Calculated properties

transition-state theory on rev-vdW-DF2//r²SCAN+rVV10 gives the reaction (O)2Hf(C5H5)(NMe2)* + H2O → (O)2Hf(C5H5)(OH)* + HNMe2 (co-reactant's ligand exchange; following O-H* + HfCp(NMe2)3 → O-Hf(C5H5)(NMe2)2* + HNMe2 and then O-H* + O-Hf(C5H5)(NMe2)2* → (O)2Hf(C5H5)(NMe2)* + HNMe2; the grafted Hf is bonded to three O of the surface) on hydroxylated HfO₂ (monoclinic) (1̄11), 2.3 terminal + 2.3 bridging OH/nm^2 (1.31 nm² cell) (remark: r2SCAN+rVV10 missed its lab check on barriers; the barrier may be largely the molecule's release from another site) a base-10 logarithm of the per-site rate (s⁻¹, per free site) of barrier crossing from the gas at 1 Torr and 300 °C of 4.1, a base-10 logarithm of the per-site rate (s⁻¹, per free site) of barrier crossing from the gas at 1 Torr and 400 °C of 3.9, a log10 k_ads→TS (k in s⁻¹) at 100 °C of 1.9, a log10 k_ads→TS (k in s⁻¹) at 200 °C of 4.3, a log10 k_ads→TS (k in s⁻¹) at 300 °C of 5.9 and a log10 k_ads→TS (k in s⁻¹) at 400 °C of 7.0.

vdW-DF2 predicts that Pt(MeCp)Me3 adsorbed on bare TiN(111), ending in Ti (coverage 1.08 per nm², intact) (remark: the same calculation in r2SCAN+rVV10 missed its lab check; the program warned about an electronic state; partly dissociated, with a bond stretched by over 18%; at best metastable, as a reacted form is lower in r2SCAN+rVV10) has an electronic adsorption energy ΔE_ads, exothermic negative of -1.63 eV.

hybrid DFT (HSE06) predicts that oxygen interstitial (O_i) in a-InGaZnO₄ quenched at a rate of 270 K/ps (at a site where it rests at charge 0 as a peroxide ion, with O bonded to Ga at 2.10 Å, In at 2.19 Å, Ga at 2.28 Å, and O bonded to In at 2.22 Å, In at 2.24 Å) (remark: a learned potential made the glass; not checked against measurements, and a related check on crystals missed; the RPA puts such levels lower in energy; one site in one model; includes a lasting rearrangement of the glass) has a (0/2−) thermodynamic transition level below the conduction band edge of 1.16 eV.

DFT (PBEsol) predicts that HfSn [No. 198] (r2SCAN structure) (remark: the lattice has imaginary phonons at 295 K in one or more functionals) has a mean Fermi velocity vF of 3.22 ×10⁵ m/s.

harmonic transition-state theory on optB88-vdW//rev-vdW-DF2 predicts that the Langmuir–Hinshelwood step ZnF(a) + H(a) → Zn(a) + HF(a) on the (110) face of Mo (remark: the same calculation in rev-vdW-DF2 missed its lab check on barriers; probably too high; only an estimate, as no saddle converged) has a log10 of the site-normalized forward rate constant in s⁻¹ at unit coverages, 200 °C of -3.1, a log10 of the site-normalized forward rate constant in s⁻¹ at unit coverages, 300 °C of 0.2, a log10 of the site-normalized forward rate constant in s⁻¹ at unit coverages, 400 °C of 2.5 and a log10 kb (s⁻¹ per site, unit coverages) at 300 °C of 12.0.

a collision-limit estimate on r²SCAN-D4//PBE0-D3(BJ) gives the gas-phase reaction BMe2(Me-amd) → BMe2 + Me-amd (Me-amd: N,N'-dimethylacetamidinato) (remark: not checked against measurements) an upper-limit estimate of log10(k∞ / s⁻¹) at T = 200 °C of -30.8, an upper-limit estimate of log10(k∞ / s⁻¹) at T = 300 °C of -21.9 and an upper-limit estimate of log10(k∞ / s⁻¹) at T = 400 °C of -15.6.

DFT (r2SCAN) gives H at an interstitial site in amorphous Ga-Zn oxide (Ga:Zn = 1:5 at. ratio) (charge -1, as a hydroxyl whose O is bonded to Ga at 1.86 Å, Zn at 2.05 Å, with the next O 2.12 Å from H) (remark: a learned potential made the glass; this method's wavenumbers just missed their lab check) an ω(O-H), harmonic stretch of 3431 cm-1, a R_O-H of 0.983 Å and a Bader charge on H of 0.62 e.

rev-vdW-DF2 predicts that CHNH₂ on Co(0001) has a nearest surface Co distance from adsorbate C of 1.89 Å, a nearest surface Co distance from adsorbate N of 2.06 Å, an internal C-H bond length of the adsorbate of 1.15 Å, an internal C-N bond length of the adsorbate of 1.42 Å and an internal N-H bond length of the adsorbate of 1.02 Å.

DD-RSH-CAM gives a Re_Zn center in zincite (ZnO) (remark: spin-orbit coupling matters here, and is left out; less sure for a partly filled d or f shell; the host's gap may be too wide) a (4+/3+) thermodynamic transition level above the valence band edge of 0.70 eV, a (4+/3+) thermodynamic transition level below the conduction band edge of 3.24 eV, a (3+/2+) thermodynamic transition level above the valence band edge of 2.87 eV and a (3+/2+) thermodynamic transition level below the conduction band edge of 1.07 eV.

DFT (r2SCAN) predicts that Ti migration by the vacancy mechanism in TaC [Fm-3m] (on Ta's site, paired with a vacancy of Ta, rich limits set by the pure elements or spontaneous vacancies, ignoring other compounds) (remark: this method missed its lab check; diffusion in real samples may be far faster) has a Ta-rich activation energy for diffusion via equilibrium vacancies of 8.08 eV and a C-rich activation energy for diffusion via equilibrium vacancies of 7.45 eV.

ωB97X-D3(BJ) gives gaseous InMe(OMe) (name: methoxo(methyl)indium) a zero-point energy correction of 2.067 eV.

B2GP-PLYP-D3(BJ)//ωB97X-D3(BJ) gives the gas-phase dissociation AlF3(thf) → AlF2(thf) + F (thf: tetrahydrofuran) (remark: not checked against measurements) a bond dissociation energy at 0 K of 7.16 eV.

rev-vdW-DF2 predicts that the splitting of SiH₃SiHSiH₃* into SiH₃SiH* and SiH₃* on the TaSi₂(101̄2) surface with silicon as the outermost layer (remark: this method missed its lab check; an adsorbate has partly split; the saddle has no imaginary mode on a rigid slab; the saddle is mainly another motion than the bond's breaking; further bonds break past the saddle) has an ETS − EIS, with the adsorbed reactant as initial state of 0.31 eV.

DFT (r2SCAN) gives a Clᵢ center in RhSi [No. 198] (remark: a host atom left its site as it relaxed) a ΔV_rel, 216-site supercell of 27.9 Å³, a minimum interatomic distance between the defect atom and Si of 2.14 Å and a Bader net charge of the chlorine atom forming the defect of -0.92 e.

CCSD(T)//ωB97X-D3(BJ) gives gaseous Al(nPr)Cl (name: chloro(propyl)aluminium) an adiabatic ionization energy of 6.59 eV.

rev-vdW-DF2 predicts that the reaction AlHCl2* → AlCl2* + H* on Rh(111) (remark: this method missed its lab check) has an ETS − EIS, with the adsorbed reactant as initial state of 0.02 eV and an Ea,app (from the gas-phase reactant) of -2.84 eV.

r²SCAN+rVV10 on rev-vdW-DF2 geometries gives an ordered monolayer of the phosphonic acid C12H27O3P (R-PO(OH)2 → RPO3H* + ½ H2, R = dodecyl) on bare Au(111) (3.43 molecules per nm², 1 per cell) (remark: this kind of calculation missed its lab check; such changes were mostly too negative; without the herringbone reconstruction) a WF shift vs. uncoated substrate of -0.68 eV.

DFT (PBEsol) predicts that Ba-doped SrHfO₃ perovskite (6 Ba replacing Sr per 8 f.u.) (one quasi-random cell, stress-free, space group P2/m, pseudocubic axes a ≤ b ≤ c) (remark: the same calculation in PBEsol on the r2SCAN+rVV10 structure missed its lab check; its symmetry isn't settled) has an ε∞ along a of 4.64, a high-frequency relative permittivity ε∞ in the b direction of 4.64 and a c-axis electronic dielectric constant of 4.71.

r²SCAN-D4//ωB97X-D3(BJ) gives gaseous ZnEt(NHtBu) (name: (tert-butylamido)(ethyl)zinc) (remark: not checked against measurements) a first vertical ionization energy of 7.58 eV and an adiabatic ionization energy of 7.38 eV.

ωB97X-D3(BJ) predicts that the entrance-channel complex of the gas-phase Co(CO)₃ + N₂H₄ → Co(NH₂)₂(CO)₃ oxidative addition (doublet) has a ΔS with respect to the free reactants at 298 K and 1 bar of -141.9 J/(mol K), a Hirshfeld partial charge summed over the first reactant's atoms of -0.23 e and a total spin population on the atoms of the first reactant of 0.98.

r²SCAN ΔSCF on r²SCAN+rVV10 geometries predicts that a surface Co atom (bonded to 7 Si, and to S of the adsorbate; 0.3 Å below the adsorbate-free surface's top heavy atom) beside intact adsorbed H2S on bare CoSi₂(111) slab whose topmost trilayer is Si–Co–Si (coverage 0.91 per nm²) (remark: its lab check passed, but had no case like this; its calibration, in a metal, may not carry over; at best metastable, as a reacted form is lower) has a Co 2p3/2 BE (vs. EF, one-point calibration to experiment) of 778.39 eV.

ωB97X-D3(BJ) gives gaseous AgH (name: silver monohydride) a zero-point energy correction of 0.110 eV and a harmonic vibrational wavenumber of 1778 cm-1.

r²SCAN+rVV10 on rescaled rev-vdW-DF2 geometries predicts that one bromine atom incorporated on the silicon sublattice of NiSi at 2.5 Å below the Ni/Si-terminated (111) face (axes b < a < c) (remark: the same calculation in rev-vdW-DF2 missed its lab check on pure metals) has an E_f(Br_Si) vs. HBr(g) − 0.5 H₂(g) and solid Si of 3.37 eV and a segregation energy relative to the equivalent site 4.9 Å below the surface (negative if this site is favored) of -0.05 eV.

ωB97M-V/SMD//B3LYP-D4 gives the scission of the germanium–oxygen bond in Ge(OH)₃-OSiH₃ (a molecular model for the oxide of SiGe) by HF in water (3 further explicit waters, etchant at 1 mol/L, associative path) (remark: this method missed its lab check) a contribution of the gas-phase electronic energy to Δ‡G at T = 25 °C of -42.3 kJ/mol, a solvation part of ΔG_act (continuum model, T = 25 °C) of 12.9 kJ/mol, a zero-point energy contribution to the Gibbs free energy of activation at 25 °C of 6.6 kJ/mol, a thermal enthalpy contribution to the Gibbs free energy of activation at 25 °C of -3.3 kJ/mol and a −TΔS contribution to ΔG‡ at 25 °C of 60.7 kJ/mol.

transition-state theory on optB88-vdW//r²SCAN+rVV10 (no better than guessing on published processes) gives the initial uptake of MoO2Cl2 after the inhibitor 3-hexyne (100 Pa; a full layer wherever it stays) on a-MoO₃ vs. a-HfO₂ substrate pair (the former modeling Mo native oxide with 4.1 OH/nm², the latter with 6.7 OH/nm²) (precursor at 10 Pa) (remark: r2SCAN+rVV10 missed its lab check on sticking probabilities; first steps on ideal surfaces, not a film's selectivity; one patch of a glass that a learned potential made; this approach missed its lab check on selectivity; uptake on oxidised Mo is rough) a base-10 logarithm of the oxidized-Mo-to-HfO₂ uptake rate ratio at 250 °C of -5.9.

r²SCAN molecular dynamics predicts that one impact of a neutral 25 eV H atom on MoS₂ in the monolayer limit (incident along the normal, aimed at a point 0.1 Å from the highest Mo atom, on a line that passes 1.77 Å from S at the top and 1.80 Å from S at the top, slab at 0 K, depths below the host's highest atom, negative above it) (remark: one trajectory, not a mean) has a ΔPE at 0.1 fs of -0.06 eV, a ΔPE at 1 fs of -0.05 eV, a ΔPE at 2 fs of 0.13 eV, a ΔPE at 2.9 fs of 0.45 eV, a ΔPE at 3.8 fs of 0.79 eV and a ΔPE at 5 fs of 23.59 eV.

hybrid DFT (HSE06) gives vanadium substituting for Ga in beta-Ga₂O₃ (on the 4i site with 6 O neighbours at a mean 2.00 Å, with the pure elements as reservoirs) (remark: a hybrid suits this metal reservoir poorly; not checked against measurements) a formation energy for EF in the middle of the band gap of -2.41 eV, a most stable charge state with the Fermi level at midgap of 1 e, a formation energy (charge +2, Fermi level at VBM) of -5.53 eV, a formation energy (charge +1, Fermi level at VBM) of -4.52 eV and a formation energy (charge 0, Fermi level at VBM) of -2.15 eV.

RPBE ΔSCF on r²SCAN+rVV10 geometries gives a C atom (bonded to 3 H and Si, and to Ta of the surface) of intact adsorbed SiMe2(NMe2)2 on distorted, bare (100) slab of cubic TaN (coverage 0.65 per nm²) (remark: not checked against measurements; the thin slab distorts; the surface is metastable, as it has a lower form; partly dissociated, with a bond stretched by over 18%; the slab is probably too thin, so it may be 0.4 eV off) a ΔBE(C 1s) vs. C bonded to 3 H and Si in Me2Si(NMe2)2(g) after adding Φ of the adsorbate-free surface of -1.09 eV.

ωB97M-V/SMD//B3LYP-D4 gives the fourth transition state in the aqueous cleavage of the Si-N bond of Si(NH2)2F-NHSiH3 (a cluster model of silicon nitride) by acetic acid (3 further explicit waters, etchant at 1 mol/L, associative path; at this point: Si-O forms) a Wiberg bond index of the Si–N bond to the leaving group of 0.69, a partial charge on the central Si from IAO population analysis of 1.81 e, an IAO atomic charge on the departing N atom of -1.21 e and a Wiberg index of the developing Si···O bond of 0.22.

ωB97X-D3(BJ) gives the gas-phase oxidative addition PtCl2(CO)2 + NH3 → PtH(NH2)Cl2(CO)2 a first reactant's Hirshfeld charge on platinum of 0.33 e, a N–H bond length (reacting bond, second reactant) of 1.01 Å, a Mayer bond order in reactant 2 of the N–H bond involved in the reaction of 1.00 and a Hirshfeld charge on N in the second reactant of -0.33 e.

harmonic transition-state theory on r²SCAN+rVV10//rev-vdW-DF2 gives the elementary step cyclo[CH₂CH₂CH₂CH₂CH₂]* → cyclo[CH₂CH₂CH₂CH₂CH]* + H* on the Ru(101̄5) surface (remark: the same calculation in rev-vdW-DF2 missed its lab check on barriers) a log10 k_fwd (s⁻¹) at 200 °C of 11.8, a log10 k_fwd (s⁻¹) at 300 °C of 11.9, a log10 k_fwd (s⁻¹) at 400 °C of 12.0, a log10 kb (s⁻¹ per site, unit coverages) at 300 °C of 5.3 and a reactive sticking coefficient at 300 °C (log10) of 0.0.

DFT-LDA gives Pca2₁ ZrO₂ with 6.25% Y on cation sites, compensated by vacancies on 1.56% of O sites ((001) film at -3% biaxial strain, one quasi-random Zr30Y2O63 cell, uniform polarization reversal through the tetragonal structure) (remark: not checked against measurements) a barrier height for polarization switching of 23.5 meV per formula unit, an E_reversed − E_initial (dopants fixed in place) of 16.2 meV per formula unit and a c-axis spontaneous polarization, half the polarization change on switching of 56.3 μC/cm2.